DFT results

According to SevenNet-0 (machine-learned potential), In5GaMg4 (P4/mmm) has a ΔEf of -0.1 eV atom⁻¹.
According to HSE06 hybrid DFT, Ta2AlYO8 (I-4) (remark: doubtful: it includes the strain energy of another functional's geometry) has a ΔEf of -3.1 eV atom⁻¹.
At the r2SCAN meta-GGA level, Na2CsP (Pmmn) shows a ΔEf of -0.4 eV atom⁻¹.
At the DFT-LDA level, C12H12N2Po2 (P-1) (remark: doubtful: it includes the strain energy of another functional's geometry) shows a ΔEf of 0.0 eV atom⁻¹.
According to HSE06 hybrid DFT, ScInGe2O7 (C2) (C2 order with 33% unlike pairs) has a ΔEf of -2.2 eV atom⁻¹.
According to DFT (PBEsol), Co8Sn (I4/mmm) (spins ferromagnetic) has a ΔEf of 0.0 eV atom⁻¹.
At the MACE-MPA-0 (machine-learned potential) level, Ga2PdCo2IrMn2 (Fmm2) shows a ΔEf of -0.3 eV atom⁻¹.
According to MACE-MPA-0 (machine-learned potential), GeTiO3 (Pm-3m) has a ΔEf of -2.1 eV atom⁻¹.